Calculated properties

formula; system; method; remark; zero-point correction to the activation energy of diffusion [eV]
excess carbon atom in a-TaN; averaged over cells; r²SCAN; "not checked against measurements; a most stable site has a host atom moved to another place, and a lower one may have been missed; leaves out a cell with no converged saddle; a learned potential made the glass"; -0.04
excess oxygen atom in a-WN; averaged over cells; r²SCAN; "not checked against measurements; the glass itself settled at a site, which makes this unsure; one hop may have a higher saddle; an unconverged hop may be higher; leaves out a cell with no converged saddle; a learned potential made the glass"; -0.03